DFT results

We ran DFT (PBEsol) on the (100) surface plane of LaCoSb2 [P4/nmm] (10.9 Å thick film) and found that its net magnetic moment μ is 0.08 Bohr magnetons per atom.
We ran HISS on the neutral point defect Mg(i) in MgSc2RuC [P4/mmm] (simulation box of 30 atoms) and found that its near-Fermi-level density of states (DOS, window half-width ≈ 0.4 eV) is 0.274 states/eV per atom.
When the (001) surface plane of Nb2Cu [P4/nmm] (9.0 Å thick film) is calculated with r2SCAN+SOC, the WF is 3.58 eV.
We ran AM05 on the point defect Sn(Ge) (site 1 of 2) in Si4CGe3 [P-4m2] (1/12 substitution) (remark: doubtful: it includes the strain energy of another functional's geometry) and found that its energy of substitution is 0.96 eV.
We ran r2SCAN meta-GGA on the (010) surface of Mg2Cd2ZnS5 [Cm] (8.0 Å film) and found that its surface energy σ is 0.54 J/m2.
When the neutral point defect V(Ti) in Ti3Ir2NiAl3 [P-62m] (vs. pure elements, 27 atoms/cell) is calculated with SevenNet-0 (machine-learned potential), the energy of formation is 2.20 eV.
When the (100) surface plane of FrNa2SbS4 [I-42m] (11.0 Å thick film) is calculated with DFT (PBEsol), the conduction band minimum below the vacuum level is 3.67 eV.
We ran GLLB-SC on Sn2PtSe6 [R-3] and found that its conduction-band effective mass is 0.77 m_0.